DFT results

With rev-vdW-DF2, we obtain for Al(CH3)2ClF/RhAl(110) with mixed Al/Rh termination (remark: this method missed its lab check) a reaction energy of formation from solid aluminum and the gases CH4, HCl, HF and H2 of -2.69 eV.

With RPBE ΔSCF on r²SCAN+rVV10 geometries, we obtain for a Ta atom (bonded to 5 N) of intact adsorbed Ta(NMe2)5 on bare CoSi2(111), ending in a Si-Co-Si trilayer (coverage 0.91 per nm²) (remark: not checked against measurements; at best metastable, as a reacted form is lower; less sure for a transition metal in a compound) a core-level Ta 4f7/2 binding-energy shift (relative to Ta bonded to 5 N in gaseous Ta(NMe2)5, after adding the adsorbate-free surface's work function) of 0.65 eV.